Calculated properties

Compound  Symmetry  Case  Method  Remark  Result
Si(111) covered by 1 ML H (one per top Si atom)  -  etch step I(g) → I (on the site's own Ge), with the surface's Ge-I parted (the first reaction of I• near the Ge-Si back bond of (*Si)GeI3), in-plane supercell area: 1.15 nm2  transition-state theory on HSE06-D3(BJ)//r²SCAN+rVV10  this method missed its lab check on barriers; a barrierless path may exist; another bond may react more easily; its electronic state is in doubt; semilocal DFT tends to lower or remove radicals' barriers  log10 of the rate constant of crossing the barrier in s⁻¹ (from the adsorbed state, 25 °C) -3.9; log10 of the rate constant of crossing the barrier in s⁻¹ (from the adsorbed state, 250 °C) 3.2; log10 of the rate constant of crossing the barrier in s⁻¹ (from the adsorbed state, 600 °C) 6.9
isolated system of one neutral boron atom and one neutral fluorine atom  -  lowest electronic state found, positive when F carries the partial positive charge  scalar-relativistic r²SCAN  -  dipole moment (0.25 Å apart) -1.35 D; dipole moment (0.3 Å apart) -1.63 D; dipole moment (0.35 Å apart) -1.87 D; dipole moment (0.4 Å apart) -3.27 D; dipole moment (0.45 Å apart) 1.45 D; dipole moment (0.5 Å apart) 2.79 D
zinc-blende InP  F-43m  Fe on In's site, net spin 5 μB at charge 0 and 4 μB at charge -1  DD-r²SCAN  this level is far from its measurements; such values missed their lab check  emission width at 0 K (electron capture at charge 0) 0.12 eV; emission width at 0 K (hole capture at charge -1) 0.12 eV
gaseous CF3CH2CH3⁺  -  doublet, cation of: 1,1,1-trifluoropropane  ωB97X-D3(BJ)  -  zero-point energy 2.114 eV
amorphous Al2O3 with 7.2 OH per nm²  -  C atom (bonded to 3 H and C; one of 2 alike) of intact adsorbed HNEt2, coverage 0.90 per nm²  HSE06 ΔSCF on r²SCAN+rVV10 geometries  one small patch, and a learned potential made the glass; the surface is metastable, as it has a lower form  core-level C 1s binding energy (from the vacuum level of the adsorbate-free surface, calibrated to one measured line) 290.41 eV
W adatom (on Se face) on free-standing Janus 2H-WSSe monolayer  -  -  hybrid DFT (HSE06)  the same atoms are lower as another defect; not checked against measurements  formation energy when neutral (from bcc W) 7.12 eV
Mo(CO)6/Mo(111)  -  -  rev-vdW-DF2  this method missed its lab check on binding energies  harmonic free energy of adsorption at 10 Pa (200 °C) -2.92 eV; harmonic free energy of adsorption at 10 Pa (300 °C) -2.59 eV; harmonic free energy of adsorption at 10 Pa (400 °C) -2.26 eV
adlayer of Cp on N-terminated ε-TaN(10-11)  -  periodic surface cell of 1.96 square nanometres  r²SCAN+rVV10//rev-vdW-DF2  not checked against measurements; a forced packing, past saturation  mean formation energy per adsorbate (4.1 per nm², against CH4(g) and H2(g)) 5.13 eV
the reaction cyclo[CCCHCHCH]* → CCHCHCHC* on Sc/Si-terminated ScSi(010) (axes c < a < b)  -  -  harmonic transition-state theory on r²SCAN+rVV10//rev-vdW-DF2  the same calculation in rev-vdW-DF2 missed its lab check on barriers  log10 of the forward rate constant in s⁻¹ (200 °C) 1.9; log10 of the forward rate constant in s⁻¹ (300 °C) 3.8; log10 of the forward rate constant in s⁻¹ (400 °C) 5.2; log10 of the backward rate constant in s⁻¹ (300 °C) 8.8
gaseous NO2  -  name: nitrogen dioxide  binary-encounter-Bethe (BEB) theory on Hartree-Fock orbitals with an ωB97M-V threshold  not checked against measurements  electron-impact ionization rate coefficient (Maxwellian electrons, kT = 2 eV) 3.2e-17 m³/s; electron-impact ionization rate coefficient (Maxwellian electrons, kT = 3 eV) 3.4e-16 m³/s; electron-impact ionization rate coefficient (Maxwellian electrons, kT = 5 eV) 2.8e-15 m³/s; electron-impact ionization rate coefficient (Maxwellian electrons, kT = 10 eV) 1.8e-14 m³/s
(012) twin interface in monoclinic ZrO$_2$  -  -  hybrid DFT (HSE06)  not checked against measurements; a lower structure may exist; may depend on the cell's size  work of separation 1.72 J/m²
Mo(NH$_2$)I* → Mo(NH$_2$)* + I* on the Mo/N-terminated β-Mo$_2$N(001) surface  -  -  harmonic transition-state theory on RPBE//rev-vdW-DF2  -  log10 of the backward rate constant in s⁻¹ (300 °C, per site at unit coverages) 12.3
amorphous In$_2$O$_3$  -  In atom (bonded to 6 O; 3.91 Å from the defect) at interstitial H (charge +1; as a hydroxyl; nearest metals In at 2.6 Å, In at 2.8 Å, In at 2.9 Å, In at 3.2 Å and In at 3.3 Å)  HSE06 on r²SCAN geometries  such values missed their lab check, which had only other elements; a learned potential made the glass  quadrupole coupling C_Q of ¹¹⁵In -78 MHz
single Fe atom on suspended single-layer 1H-WS$_2$ with one V_S in the top face  -  where the adatom comes to rest after approaching the upper face  r²SCAN+rVV10  this method missed its lab check  height above the sheet's mid-plane 1.83 Å
a-HfAl$_2$O$_5$  -  one H2O molecule, static structure, most stable location in one simulation box, center-to-nearest-atom distance in undisturbed glass: 1.98 Å, shortest contact: H···O 1.50 Å  r²SCAN+rVV10  a learned potential made the glass; for the intact gas, which may also react with the glass  harmonic wavenumber of the guest with the glass held still (highest mode) 3040 cm-1; harmonic wavenumber of the guest with the glass held still (2nd highest mode) 2780 cm-1; harmonic wavenumber of the guest with the glass held still (3rd highest mode) 1610 cm-1; harmonic wavenumber of the guest with the glass held still (4th highest mode) 1040 cm-1; harmonic wavenumber of the guest with the glass held still (5th highest mode) 880 cm-1; harmonic wavenumber of the guest with the glass held still (6th highest mode) 850 cm-1
bare TiN(100) versus amorphous Si3N4 with 4.3 NH2 and 4.3 NH per nm²  -  initial uptake of RuO4 after the inhibitor CF3COOH (100 Pa; a full layer wherever it stays), precursor at 10 Pa  transition-state theory on rev-vdW-DF2//r²SCAN+rVV10 (no better than guessing on published processes)  this method missed its lab check on sticking probabilities; first steps on ideal surfaces, not a film's selectivity; one patch of a glass that a learned potential made; the limits are for a further step that takes 1 s or no time; the slab has a lower form; this approach missed its lab check on selectivity; uptake on Si3N4 is rough; uptake on TiN(100) is rough  lower limit of log10 of the uptake rate on TiN(100) over that on Si3N4 (350 °C) 4.5; upper limit of log10 of the uptake rate on TiN(100) over that on Si3N4 (350 °C) 6.3
clean (111) surface of rhodium  -  C atom (bonded to H and 2 C, and to Rh of the surface) of intact adsorbed acetylacetone (enol), adsorbed at an areal density of 1.01/nm²  PBEsol ΔSCF on r²SCAN+rVV10 geometries  its lab check passed, but had no case like this  core-level C 1s binding energy (from the Fermi level, calibrated to one measured line) 284.29 eV
bare Ru(0001)  -  MoO2Cl2 adsorbed on a full inhibitor layer of 3-hexyne (bound by hexyne → C6H9* + ½ H2; 3.2 per nm²), 1.57 nm² cell  transition-state theory on rev-vdW-DF2//r²SCAN+rVV10  not checked against measurements; with estimated vibrations  log10 of the rate constant of molecular desorption in s⁻¹ (250 °C) 12.4
bare Ir(111)  -  reaction MoOCl4 → MoOCl3* + Cl*, 1.02 nm² cell, gas at 10 Pa  transition-state theory on optB88-vdW//r²SCAN+rVV10  r2SCAN+rVV10 missed its lab check on sticking probabilities; a lower, reacted state exists; other bonds change too; the adsorbed molecule has a nearly broken bond  Arrhenius activation energy of the reaction from the adsorbed state (250 °C) 0.15 eV; log10 of the rate constant of the reaction from the adsorbed state in s⁻¹ (250 °C) 11.4; log10 of the forward rate per site in s⁻¹, ignoring the reverse reaction (250 °C) 4.2
reaction ring-C6* → chain-C6* on Al-terminated γ-TiAl(110)  -  chain-C6: a chain of bare carbon atoms, ring-C6: a ring of bare carbon atoms  r²SCAN+rVV10//rev-vdW-DF2  the same calculation in rev-vdW-DF2 missed its lab check; the surface itself rearranges; the slab's lower magnetic state isn't used  activation barrier from the adsorbed reactant 0.55 eV
Nb-doped InGaZnO$_4$ (R3m, 6.25% of Ga sites, 7.7×10²⁰ cm⁻³)  -  Ga and Zn on separate crystal planes, periodically arranged neutral dopants, cell fixed to the undoped r2SCAN one, site point group m, spin-orbit interaction omitted  TASK on r²SCAN geometries  not checked against measurements; another form is close in energy, and other methods may prefer it  mean energy of the third-lowest majority-spin Nb d level in the conduction band (above the valence band edge) 4.69 eV; bottom of the third-lowest majority-spin Nb d level in the conduction band (above the valence band edge) 4.57 eV; top of the third-lowest majority-spin Nb d level in the conduction band (above the valence band edge) 4.77 eV; filling of the third-lowest majority-spin Nb d level in the conduction band 0.0 %; share on Nb of the third-lowest majority-spin Nb d level in the conduction band 58 %
wurtzite GaN  P63mc  B on Ga's site next to a vacancy of Ga, charge 0, spin 3/2, about C1 symmetry, nucleus: Ga with 4 N at 1.92 to 1.95 Å, 5.44 Å from the atom with the most spin  hybrid DFT (HSE06)  the isotropic part lacks core polarization  principal ⁶⁹Ga hyperfine value (smallest in size) -33.7 MHz; principal ⁶⁹Ga hyperfine value (middle in size) -34.0 MHz; principal ⁶⁹Ga hyperfine value (largest in size) -34.6 MHz
gaseous SnCl3(NC4H8)⁻  -  doublet, anion of: trichloro(pyrrolidino)tin  ωB97X-D3(BJ)  -  zero-point energy 3.325 eV
a-Si$_3$N$_4$ with 4.3 NH$_2$/nm² and 4.3 NH/nm²  -  etch step (*N)2SiF2 + HF(g) → (*N)SiF3 + *NH (HF breaking the Si-N back bond; once the site has reacted with 1 HF), Si site, starting coordination 2 F (1.59, 1.61 Å) + 2 N (1.73, 1.75 Å), rupture of the 1.73 Å bond, lateral cell area 1.16 nm²  r²SCAN+rVV10  its edge-sharing tetrahedra may be unusually reactive; one patch of a glass that a learned potential made; one site of one small amorphous model; the surface is metastable, as it has a lower form  zero-point correction to the reaction energy (from the separated reactants to the product) 0.14 eV